- TaAu3SeTe3 in No. 160: DFT-PBEsol K0 32 GPa
- Mo4N3 in No. 139, keeping the Nb4N3 lattice: PET-OMat-S (machine-learned potential) (remark: without LO-TO splitting) maximum zone-center phonon frequency (no LO-TO splitting) 506 cm-1
- CoPtSe4 in P2/m, -3% uniaxial strain along [010]: SG4 DOS within ~0.2 eV of EF 0.382 states/eV per atom
- dicobalt carbide (Co2C) in No. 58, (001) plane strained biaxially by -1.5%: DFT (r2SCAN) DOS within ~0.2 eV of EF 0.855 states/eV per atom, E(ε) − E(0) 5.817 meV/atom, mean in-plane stress (negative in compression) -7.210 GPa
- inverse perovskite InSc3N, uniaxial [111] strain of -2%: DFT (r2SCAN) (remark: without LO-TO splitting) maximum zone-center phonon frequency (no LO-TO splitting) 488 cm-1
- Y3AsS2 in P-3m1: DFT-PBEsol V/N 21 Å³ per atom
- ordered Hf0.5Ti0.5Se2 in No. 10, (100) plane strained biaxially by -1%: r2SCAN+D3(BJ) DOS within ~0.2 eV of EF 0.108 states/eV per atom, E(ε) − E(0) 2.238 meV/atom, mean in-plane stress (negative in compression) -1.463 GPa
- Sc5AlN6 in Cmmm: hybrid DFT (HSE06) polycrystalline shear wave velocity 6.337 km s⁻¹, ΘD (elastic) 939.2 K
- InNaSe2 in No. 187: DFT-PBEsol calculated band gap 0.0 eV
- BiZnTe in No. 31, keeping the NiBiTe lattice: BEEF-vdW (remark: doubtful) DOS within ~0.2 eV of EF 0.434 states/eV per atom
- ordered Mg0.4Hg0.6S0.8Te0.2 in No. 160: hybrid DFT (HSE06) ΔEf -0.6 eV atom⁻¹
- ordered WSe1.5Te0.5 in No. 187: HSE06+D3(BJ) (remark: without LO-TO splitting) maximum zone-center phonon frequency (no LO-TO splitting) 324 cm-1
- Cs3At2IBr3Cl3 in No. 8: PET-MAD-S 1.6+D3(BJ) (machine-learned potential) lowest optical phonon frequency at Γ (imaginary shown as negative) 31.29 cm-1
- Hf2N2Se in No. 71: hybrid DFT (HSE06) calculated band gap 2.9 eV
- CaAgRbH4 in No. 107: rev-vdW-DF2 ΔEf 0.0 eV atom⁻¹
- AlCr2B in No. 194, uniaxial [11-20] strain of +0.8%: DFT-PBEsol V/N 11 Å³ per atom